formula; system; theory; remark; result
a free-standing (101) film of 6 cation layers cut from anatase (I41/amd) TiO2; 2×1 cell, bare, doped with 2 In for Ti and 1 O vacancy per 39 Å² cell, dopants in the second cation layer; LDA on r2SCAN+rVV10 geometries; not checked against measurements; "solution energy (taking up bixbyite In2O3 and giving off rutile TiO2) 1.437 eV per In; doping-induced shift of the dopant-side vacuum level relative to the far-side vacuum level -0.44 eV"
unsupported (100) thin film of β-phase (C2/m) Ga₂O₃ with a thickness of 6 cation layers; p(2×1), bare surfaces, 1 In_Ga per 35 Å² cell in the first subsurface cation layer, hkl on a = 12.2, b = 3.0, c = 5.8 Å; LDA on r2SCAN+rVV10 geometries; not checked against measurements; "solution energy (taking up bixbyite In2O3 and giving off β-Ga2O3) 0.257 eV per In; doping-induced shift of the dopant-side vacuum level relative to the far-side vacuum level -0.14 eV"